Sn6STe5 (P-3m1, trigonal), -3% equibiaxial strain in (10-10) by HSE06 => E_strained − E_unstrained 15.23 meV per atom, average in-plane stress (tensile positive) -2.422 GPa
Al3Mo4 (P6/mmm, hexagonal) by r2SCAN => theoretical energy band gap 0.0 eV